| formula | symmetry | system | theory | remark | result | expt. |
|---|---|---|---|---|---|---|
| AgTiSi2 | P4/nmm, tetragonal | - | HSE06 | - | volume 15.2 Å³/atom | - |
| ZrSi3C4 | Amm2, orthorhombic | - | r²SCAN | - | formation energy -0.12 eV/atom | - |
| ordered PbS0.625Se0.375 | Cm, monoclinic | Cm order with 50% unlike pairs | r²SCAN | - | volume 27.7 Å³/atom | - |
| Hg2Zn3S5 | R3m | -2% uniaxial strain along [1-100] | HSE06 | - | calculated band gap 1.56 eV | - |
| Ba2HgSe2F2 | P-4m2 | - | PBEsol | doubtful | static dielectric constant 15.1 | - |
| CdGeBr4 | C2/m, monoclinic | - | evGW0@PBEsol | - | calculated band gap 3.68 eV | - |
| Hg2TlAlCl4 | Cm | - | LMBJ | - | hole mass (harmonic mean over directions) 0.212 m_e | - |
| Y3Lu3Ta2O14 | C2 | +1.2% shear strain between [010] and [001] | r2SCAN+rVV10 | - | electron effective mass 1.20 m_e | - |
| HgO | P63mc | - | MACE-MPA-0 (machine-learned potential) | doubtful: it relaxed to a cell whose proportions differ from the given one's by over 8% | formation energy -0.32 eV/atom | HgO (red, Pnma): formation enthalpy -90.8 kJ/mol (298.15 K) |
| Sc6Zr3SO2 | C2/m | - | PBEsol | - | density of states within about 0.4 eV of the Fermi level 0.956 states/eV per atom | - |
| AlCu3Nb | Cmcm, orthorhombic | +0.75% uniaxial strain along [001] | r²SCAN | - | density of states within about 0.2 eV of the Fermi level 0.437 states/eV per atom; energy relative to the unstrained cell 0.250 meV/atom; uniaxial stress, positive in tension 0.729 GPa | - |
| PtRhLaSi2 | P4/nmm, tetragonal | - | HSE03 | - | calculated band gap 0.00 eV | - |